formula; case; functional; remark; E_ads (negative if bound) [eV]; change in adsorption energy relative to the clean surface (positive = weaker binding) [eV]
O-precovered Ir(111) (9.7 O per nm²) with adsorbed H2O2; A = 1.03 nm²; optB88-vdW//rev-vdW-DF2; "the same calculation in rev-vdW-DF2 missed its lab check on clean surfaces; the layer rearranges into a higher form than its reference, and a lower one may exist; the search may have missed a lower arrangement of the layer"; -0.38; 0.28
N2H4 on Ru(0001) with 2.0 preadsorbed CH2CHCHCH2 per nm²; A = 1.02 nm²; r2SCAN+rVV10//rev-vdW-DF2; the same calculation in rev-vdW-DF2 missed its lab check on clean surfaces; -1.30; 0.62